First-principles data

Q: What does PBEsol give for Cu6Sn2BiSb (P-6m2)?
A: The V/N is 17.9 Å^3/atom.

Q: What does r2SCAN give for γ-MnS (external pressure of 1.5 GPa) (remark: not the ground state)?
A: The magnetization M is 2.50 μ_B/atom.

Q: What does r2SCAN+D3(BJ) give for HfTi₂Te₆ (P3̄1m) (P3̄1m atomic arrangement with 67% mixed pairs)?
A: The V/N is 28.1 Å^3/atom.

Task: estimate the PBEsol result for Ag₂ZnSiS₂Te₂ (C2).
Answer: E_form -0.28 eV/atom

Q: What does SevenNet-l3i5 (machine-learned potential) give for Mn₃Ga₅ (Pmmm)?
A: The bulk elastic modulus is 68 GPa.

Task: estimate the HSE06 result for HfPt2Se6 (C2/m).
Answer: calculated Eg (direct) 1.490 eV

Task: estimate the PET-OMAD-S (machine-learned potential) result for Zr₅Sn₂C₃ (R3̄m).
Answer: E_form -0.92 eV/atom

Experiment gives unstrained Ag2ZnSiS4 (Pc) an optical gap of 3.28 eV.
Task: estimate the GLLB-SC result for Ag₂ZnSiS₄ (I4̄) ((001) in-plane biaxial strain of -4.5%).
Answer: calculated Eg (direct) 3.298 eV